Calculated properties

Crystal  Symmetry  Case  Functional  Remark  Core-level Sc 2p binding-energy shift (relative to Sc on Ga's site at charge 0) [eV]
wurtzite GaN  P6_3mc, No. 186  Li_Ga–Sc_Ga pair, charge -2, atom: Sc with 4 N at 1.98 to 2.12 Å, part of the defect  HSE06 ΔSCF on r²SCAN geometries  such values missed their lab check, which had only other elements  -1.08